low-cristobalite SiO2(101) (NH2 coverage: 4.9 nm⁻²), band of the rock of NH2 bonded to Si (mixed with the motion of the slab's own bonds; 7 modes per cell) at the reacting site before the step N-H* + HfCl4 → N-HfCl3* + HCl, 1.6 nm² supercell by rev-vdW-DF2 (remark: not checked against measurements; one of several forms of this termination) => per-cell infrared absorption intensity for light polarized normal to the surface 20 km/mol